First-principles data

* BaPdPtIn2 (P4/nmm, no. 129): r²SCAN V/N 24.6 Å^3/atom
* La8As3TeSe4 (R-3m, no. 166): r2SCAN+rVV10 unscreened intraband plasma energy 3.48 eV, lowest principal unscreened plasma frequency 3.35 eV, first (lowest) plasmon energy 1.58 eV, above-plasmon transparency window width 0.03 eV, solar absorptance of an opaque sample 56 %, visible light transmittance of a 10 nm film 70 %
* Sc5IrAu4 (P4/mmm): r²SCAN partial DOS of Sc 3d states at E_F per eV and Sc atom 0.67, partial DOS of Ir 5d states at E_F per eV and Ir atom 0.63, partial DOS of Au 5d states at E_F per eV and Au atom 0.095
* Sc2PdGe2 (P4/mbm, no. 127): r²SCAN ε_2^inter(3 eV) 11, ε_2^inter(5 eV) 9.8
* AsOF (Pna21): r2SCAN+rVV10 second-order elastic constant C44 16.0 GPa, second-order elastic constant C55 4.0 GPa, second-order elastic constant C66 12.9 GPa
* Cu10GaAl6 (P-31m, no. 162): r²SCAN density of states at the Fermi level 0.20 per eV per atom
* Cu15Ga (P4/mmm): r²SCAN ε_2^inter(0.5 eV) 56, ε_2^inter(0.75 eV) 26, ε_2^inter(1 eV) 13, ε_2^inter(1.25 eV) 6.4, ε_2^inter(1.5 eV) 3.6, ε_2^inter(2 eV) 6.8
* LiBiMnCl6 (P-31c, no. 163): r2SCAN+U+rVV10 E above hull 20 meV per atom, theoretical density 3.72 g/cm³, formation energy with SOC -1.444 eV per atom
* CsCuZnTe2 (Cmme, no. 67): HSE calculated E_g (direct) 2.70 eV, calculated SOC-corrected band gap 2.25 eV, calculated E_g^dir (with SOC) 2.46 eV
* Zr2Ir2BiSb (Pm, no. 6): r²SCAN Bader partial charge averaged over Zr sites 1.70 e, Bader partial charge averaged over Ir sites -1.68 e, Bader partial charge averaged over Bi sites -0.04 e, Bader partial charge averaged over Sb sites 0.00 e
* TiAsSe (Immm, no. 71): r²SCAN bulk resistivity times mean free path along the axis where the product is largest 212 ×10⁻¹⁶ Ω m²
* BaCaCrF7 (P2_1/c, no. 14): r2SCAN+U magnetic moment per atom 0.30 μB per atom